Simulation summary

Task: estimate the r²SCAN molecular dynamics result for a primary knock-on oxygen atom in Si2N2O (sinoite structure, axes c < b < a, bonded to 2 Si, 200-atom cell at 0 K, kicked about 3° off [010], 74° from pointing at a bonded neighbour, on a line that passes 1.6 Å from the Si atom 0.4 Å ahead, one trajectory after a recoil of 18.8 eV).
Answer: number of vacant N sites left 0.00, number of vacant O sites left 1, number of vacant Si sites left 0.00, number of atoms left out of place (interstitial, shifted or on another element's site) 2, number of atoms that took a like atom's site 0.00 and final distance of the struck atom from its site 5.3 Å